DFT results

| compound | space group | case | functional | work function [eV] |
|---|---|---|---|---|
| tetragonal Hf3Mn2Fe (101) surface | P4/mmm | slab thickness = 11.8 Å | WC | 2.80 |
| ScTiGe4 | - | thin (010)-oriented layer, ≈9-Å-thick layer, indices in the ordered crystal's lattice basis | HSE06 | 4.29 |
| tetragonal Ni2AgSi (110) surface | P4/mmm | slab thickness = 7.7 Å | LDA | 4.83 |
| orthorhombic SrSn4 (110) surface | Cmcm | slab thickness = 9.1 Å | r2SCAN | 3.28 |
| tetragonal Y2SiS (101) surface | I41/amd | slab thickness = 10.1 Å | LDA | 4.13 |
| UPt | Cmcm | (001) surface, 7.9 Å film | PBEsol+SOC | 3.85 |
| monoclinic Zr2Pt2Ga (010) surface | C2/c | slab thickness = 5.6 Å | HSE06 | 3.77 |
| Sc2InN | - | thin (10-10)-oriented layer, roughly 14 angstroms thick, using the ordered phase's crystallographic axes, outermost indium atoms replaced by gallium | PBEsol | 3.24 |
| tetragonal Zr8Cu (100) surface | I4/mmm | slab thickness = 14.2 Å | PBEsol | 3.47 |
| RuBiAs | P21/c | (001) surface, 9.0 Å film | r2SCAN | 4.54 |
| monoclinic Zr2NiGe2 (001) surface | C2/m | slab thickness = 8.5 Å | LDA | 3.93 |
| hexagonal niobium ditelluride | P-6m2 | two-dimensional (2D) nanosheet, thickness 1 layer | rVV10 | 5.15 |